First-principles data

bare monoclinic HfO2(001), etch step NF3(g) → F (on 2 Hf) + NF2 (on 1 Hf) (NF3 breaking its N-F bond), 1.06 nm² cell by transition-state theory on HSE06-D3(BJ)//r²SCAN+rVV10 (remark: not checked against measurements; the surface is metastable, as it has a lower form) → log10 of the reaction rate per free site (s⁻¹) from the gas at 1 Torr and 25 °C -2.3, log10 of the reaction rate per free site (s⁻¹) from the gas at 1 Torr and 250 °C -0.4, log10 of the reaction rate per free site (s⁻¹) from the gas at 1 Torr and 600 °C 0.8, log10 of the surface reaction rate constant in s⁻¹ at 25 °C, from the adsorbed state 5.7, log10 of the surface reaction rate constant in s⁻¹ at 250 °C, from the adsorbed state 8.8
aqueous half-reaction [Cu(C5H7O2)(H2O)4]⁺ + e⁻ ⇌ [Cu(C5H7O2)(H2O)] + 3 H2O, ligand, in any protonation state: acetylacetonate by ωB97M-V/SMD//B3LYP-D4 with no outer waters and a literature proton hydration energy (remark: this method missed its lab check; the method's mean absolute error on like measurements is 0.49 V) → standard redox potential (vs. SHE) 0.21 V
gas-phase dissociation AlMe(SiMe3) → Al(SiMe3) + CH3 by r²SCAN-D4//ωB97X-D3(BJ) (remark: not checked against measurements) → 0 K bond dissociation energy 2.36 eV
PF2(ads) → PF(ads) + F(ads) on the Rh(111) surface by harmonic transition-state theory on RPBE//rev-vdW-DF2 → base-10 logarithm of the forward reaction rate constant in s⁻¹ at 200 °C 3.3, base-10 logarithm of the forward reaction rate constant in s⁻¹ at 300 °C 5.0, base-10 logarithm of the forward reaction rate constant in s⁻¹ at 400 °C 6.2, log10 of the site-normalized backward rate constant in s⁻¹ at unit coverages, 300 °C 9.1
tetragonal polymorph of HfO2 (P42/nmc) with titanium replacing 6.25% of the host cations, film constrained in plane to the (111) net of the polar phase, biaxially strained by -3%, own lowest-energy orientation, alloy modeled by one Hf30Ti2O64 SQS by r²SCAN+rVV10 (remark: this method missed its lab check; the tetragonal cell is distorted, and is tetragonal only on average; linear only in small fields) → ε_r^S (static, mean) 39.5, out-of-plane static dielectric constant (constant strain, fourfold axis ~55° from the surface normal) 48.0, lowest eigenvalue of the clamped static dielectric tensor 15.5, intermediate principal value of the clamped static dielectric tensor 38.6, largest principal static relative permittivity ε^S 64.2
β-Si3N4(0001) surface with OH and NH densities of 6.0 and 6.0 nm⁻², respectively, reaction O-H* + Ru(cymene)(chd) → O-Ru(cymene)(chd·H)* (Ru(cymene)(chd) = (1,3-cyclohexadiene)(p-cymene)ruthenium), surface cell area 1.50 nm² by r²SCAN+rVV10 (remark: the slab has a lower form) → product-state length of the newly formed H–C bond 1.09 Å, product-state length of the newly formed Ru–O bond 2.18 Å
amorphous WO3 with 4.1 OH/nm² (model of the native oxide on W), trichloro(cyclopentadienyl)hafnium adsorbed, surface cell area 1.46 nm² by transition-state theory on HSE06-D3(BJ)//r²SCAN+rVV10 (remark: not checked against measurements; one patch of a glass that a learned potential made) → Arrhenius activation energy of molecular desorption at 250 °C 1.23 eV, 150 °C rate constant for desorption as the intact molecule, as log10(k/s⁻¹) 3.5, 250 °C rate constant for desorption as the intact molecule, as log10(k/s⁻¹) 6.3, 350 °C rate constant for desorption as the intact molecule, as log10(k/s⁻¹) 8.2, 450 °C rate constant for desorption as the intact molecule, as log10(k/s⁻¹) 9.5
the aqueous equilibrium [La(H2O)9]³⁺ + NH2OH ⇌ [La(NH2OH)(H2O)7]³⁺ + 2 H2O, ligand, in any protonation state: hydroxylamine by LC-ωPBE-D3(BJ)/SMD//B3LYP-D4 with no outer waters (remark: the same calculation in ωB97M-V/SMD missed its lab check; the method's mean absolute error on like measurements is 8.8 log units) → lg K for complex formation at 25 °C -0.4
bare Ir(111) slab, N atom (bonded to N, and to Ir of the surface) of intact adsorbed N2O, adsorbed at an areal density of 0.98/nm² by r²SCAN ΔSCF on r²SCAN+rVV10 geometries (remark: not checked against measurements; at best metastable, as a reacted form is lower) → N 1s binding energy shift relative to N bonded to N in gas-phase N2O, after adding the work function of the adsorbate-free surface -5.57 eV, initial-state contribution to the N 1s core-level shift relative to N bonded to N in gas-phase N2O (work function of the adsorbate-free surface added) -0.29 eV, N 1s final-state shift with respect to N bound to N in gas-phase N2O after addition of the adsorbate-free substrate's work function -5.28 eV
gaseous Hf(CF3)Cl3⁺, doublet, rearranged, cation of: trichloro(trifluoromethyl)hafnium by ωB97X-D3(BJ) → zero-point energy correction 0.429 eV, minimum harmonic frequency ω_min 32 1/cm, maximum harmonic vibrational wavenumber 1416 1/cm
reaction Ru(C2H5)Cp(CO)2* → Ru(C2H4)Cp(CO)2* + H* on Ru(0001) precovered with 1.9 (Cp) per nm², supercell area of 1.59 nm² by harmonic transition-state theory on r²SCAN+rVV10//rev-vdW-DF2 (remark: the same calculation in rev-vdW-DF2 missed its lab check on clean surfaces' barriers; may be too fast, as any rise to the separated fragments isn't counted) → base-10 logarithm of the forward reaction rate constant in s⁻¹ at 200 °C 4.7, base-10 logarithm of the forward reaction rate constant in s⁻¹ at 300 °C 6.1, base-10 logarithm of the forward reaction rate constant in s⁻¹ at 400 °C 7.2, log10(reaction probability per collision from the gas) at 300 °C, site blocking by the layer ignored 0.0
missing O atom near the interface of an Al2O3 film on Al0.25Ga0.75N(0001), a-Al2O3/Al0.25Ga0.75N(000-1) N-face, interface 2, 4.7 Å into the a-Al2O3, site bonded to 3 Al by HISS (remark: one site in one model; the same calculation in HSE06 missed its lab check) → ε(+1/0) − E_VBM, Al0.25Ga0.75N 3.55 eV
In-doped wurtzite Al0.83Sc0.17N with In on 4.17% of cation sites, zero pressure, one Al38Sc8In2N48 SQS by HSE06 on r²SCAN+rVV10 geometries (remark: this method missed its lab check) → computed E_g (counting any defect levels) 4.88 eV
polar orthorhombic (Pca21) Hf0.5Zr0.5O2, (011) film at -2% biaxial strain, one quasi-random Hf16Zr16O64 cell by HSE06 on r²SCAN+rVV10 geometries (remark: not checked against measurements) → computed E_g 5.71 eV
product-side complex on the gas-phase pathway from HF + Si(OCH3)(OSiH3)3 to CH3OH + SiF(OSiH3)3, singlet; second reactant: a molecular model of a methoxy group; surface modeled: silica by ωB97X-D3(BJ) → entropy change from the isolated reactants at 298 K and 1 bar -150.1 J/(mol K), sum of Hirshfeld charges on the atoms of the first reactant -0.01 e
an antiparallel bilayer of PtSe2 on ZrS2 in AbC CbA stacking, sites lettered from the bottom, anions in capitals, strained to a common lattice by rev-vdW-DF2 (remark: not checked against measurements) → ΔV (top vacuum − bottom vacuum) 243.8 mV
an isolated pair of neutral Co and Ta atoms, lowest electronic state found, relative to the separate atoms by scalar-relativistic r²SCAN (remark: not checked against measurements; r2SCAN's free Co atom has a configuration that isn't the lowest in CCSD(T); lacks spin-orbit coupling, which matters here) → pair potential V(r) at r = 1 Å 124.0 eV, pair potential V(r) at r = 1.1 Å 71.70 eV, pair potential V(r) at r = 1.2 Å 40.60 eV, pair potential V(r) at r = 1.3 Å 21.81 eV, pair potential V(r) at r = 1.4 Å 10.70 eV, pair potential V(r) at r = 1.5 Å 4.272 eV
single sulfur atom on the (110) face of molybdenum by transition-state theory on RPBE with r²SCAN+rVV10's prefactor (remark: the same calculation in r2SCAN+rVV10 missed its lab check on barriers) → surface-diffusion hop rate per path, lowest-barrier direction, 25 °C 170 s⁻¹, surface-diffusion hop rate per path, lowest-barrier direction, 100 °C 18000 s⁻¹, surface-diffusion hop rate per path, lowest-barrier direction, 250 °C 3.7e+06 s⁻¹, surface-diffusion hop rate per path, lowest-barrier direction, 400 °C 7e+07 s⁻¹
monoclinic ZrO2 (P21/c), vacancy of O, on the O site with 4 Zr neighbours at a mean 2.21 Å, net spin 0 μB at charge 0 and 1 μB at charge -1 by HISS → configuration-coordinate difference ΔQ between the q = 0 and q = -1 equilibrium geometries 1.65 amu^½ Å, maximum ionic displacement between the 0 and -1 charge states 0.11 Å
diamond cubic silicon (Fd-3m, no. 227), tin at a substitutional site next to nitrogen in an interstitial position, charge -1, Cs symmetry, local vibrational mode: the 3rd highest of 3, mostly of atoms other than the defect's N by DFT (r2SCAN) → kinetic energy distribution (KED) fraction for one silicon atom 1.74 Å from the defect's nitrogen 0.36, kinetic energy distribution (KED) fraction for one silicon atom 1.76 Å from the defect's nitrogen 0.28, kinetic energy distribution (KED) fraction for one silicon atom 1.75 Å from the defect's nitrogen 0.19
4H-polytype SiC, (000-1) surface with bilayer steps, remaining dangling bonds terminated by H, reaction C2H2(g) → C2H2* (addition to dangling bonds; one C atom bonds to each site) at two neighbouring atoms of a step's edge (bare Si and bare Si), 2.62 nm² supercell by rev-vdW-DF2//r²SCAN+rVV10 (remark: r2SCAN+rVV10 missed its lab check on barriers; a spin crossing wasn't calculated; a structure isn't fully relaxed; its electronic state is in doubt) → activation barrier relative to an intermediate 0.09 eV, saddle-point energy relative to the separated reactants -0.17 eV, ΔE‡_rev 3.81 eV, maximum uphill energy along the reaction pathway, from any state to any later one 0.09 eV
low-density a-InGaZnO4 model with ρ = 5.53 g·cm⁻³, O atom (bonded to 1 Ga and 2 Zn; to 1 Ga and 3 Zn without the defect; 2.96 Å from the defect) at interstitial H (charge -1; as a hydroxyl; nearest metals Ga at 2.3 Å, Zn at 2.4 Å, Zn at 2.7 Å, Ga at 2.8 Å and In at 2.9 Å) by DFT (r2SCAN) (remark: not checked against measurements; a learned potential made the glass; metals trap two of the electrons, and in HSE06 such forms are almost never as stable as charge +1; without the cell's charged background, about 0.2 eV higher per unit of positive charge; with the core hole its sign may differ) → initial-state oxygen 1s core-electron binding energy minus its mean value in the film without defects -0.17 eV, defect-induced initial-state shift in the O 1s binding energy of the same atom -0.13 eV
bare AlN(10-10), surface Al atom (bonded to 3 N, and to Br of the adsorbate; 0.1 Å below the adsorbate-free surface's top heavy atom) beside intact adsorbed HBr, coverage 1.08 per nm² by HSE06 ΔSCF on r²SCAN+rVV10 geometries (remark: its lab check passed, but had no case like this; its calibration, in a metal, may not carry over; at best metastable, as a reacted form is lower) → Al 2p3/2 BE (vs. E_vac of the adsorbate-free surface, one-point calibration to experiment) 78.12 eV
a-In–Ga–Zn–O with cation ratio In:Ga:Zn = 2:1:3, O atom (bonded to 2 In and 1 Zn at 1.96 to 2.06 Å), melt-quench model no. 2, without defects by LAK on r²SCAN geometries (remark: such values missed their lab check; a learned potential made the glass) → electric quadrupole coupling constant C_Q of the O-17 nucleus -3.33 MHz
alpha-Zn3P2 (P42/nmc) by r²SCAN+rVV10//rev-vdW-DF2 (remark: not checked against measurements) → ΔG_f(200 °C) in the harmonic approximation, relative to solid Zn and black P -0.272 eV atom⁻¹, ΔG_f(300 °C) in the harmonic approximation, relative to solid Zn and black P -0.274 eV atom⁻¹, ΔG_f(400 °C) in the harmonic approximation, relative to solid Zn and black P -0.277 eV atom⁻¹
the aqueous equilibrium [Cr(NH3)(H2O)5]³⁺ ⇌ [Cr(NH3)(OH)(H2O)4]²⁺ + H⁺ by ωB97M-V/SMD//B3LYP-D4 with 12 explicit outer waters (remark: this method missed its lab check; the method's mean absolute error on like measurements is 1.6 log units) → pK_a at 25 °C 2.3, standard Gibbs energy of reaction (Δ_rG°) at 25 °C 13.2 kJ mol⁻¹
wurtzite AlN with Mg on 16.7% of the cation sites and Hf on 16.7% of the cation sites, (0001) film at +3% biaxial strain, one quasi-random Al32Mg8Hf8N48 cell by r²SCAN+rVV10 (remark: not checked against measurements) → lattice parameter a 3.333 Å, lattice parameter c 4.844 Å
atomic Cl adsorbed on Si-terminated C54-TiSi2(111) precovered with 17.6 Ti per nm², supercell area of 1.36 nm² by optB88-vdW//rev-vdW-DF2 (remark: the same calculation in rev-vdW-DF2 missed its lab check on clean surfaces; the program warned about an electronic state) → binding energy to the surface (negative if bound) -5.09 eV, ΔΔE_ads vs. clean surface (positive = weaker binding) -1.83 eV
magnesium oxide (MgO) (Fm-3m, no. 225), phosphorus substituting for oxygen, charge +2, spin 1/2, about C2 symmetry, nucleus: O with 6 Mg at 2.08 to 2.14 Å, 3.22 Å from the atom with the most spin, mean of 2 alike by hybrid DFT (HSE06) (remark: this charge is never the stable one) → p-projected spin magnetization within the atom's PAW sphere 0.015 electrons
wurtzite ZnO with Mg on 66.7% of the cation sites, stress-free, one quasi-random Mg32Zn16O48 cell by DFT (r2SCAN) (remark: not checked against measurements) → ε_11^S (static, ⊥ c) 6.23, static dielectric constant along c at fixed strain 7.40
gaseous SiH3CH2SiH2Me, name: 1,3-disilabutane by binary-encounter-Bethe (BEB) theory on Hartree-Fock orbitals with an ωB97M-V threshold (remark: not checked against measurements) → position of the maximum in the electron ionisation cross-section 66 eV
a-Al2O3 (7.2 OH/nm²), reaction O-H* + Mo(NtBu)2(NMe2)2 → O-Mo(NtBu)2(NMe2)* + HNMe2 (Mo(NtBu)2(NMe2)2 = bis(tert-butylimido)bis(dimethylamido)molybdenum) at a full inhibitor layer of (dimethylamino)trimethylsilane (bound by SiMe3(NMe2) + H* → SiC3H9* + C2H7N; 2.7 per nm²), less one molecule per cell,, surface cell area 1.11 nm² by ωB97M-V//r²SCAN+rVV10 (remark: not checked against measurements; crowded by its periodic images; from a constrained structure, not a true saddle; one patch of a glass that a learned potential made; the slab has a lower form; the true top may be higher) → E_TS − E_IS, with the adsorbed state as initial state (IS) 0.76 eV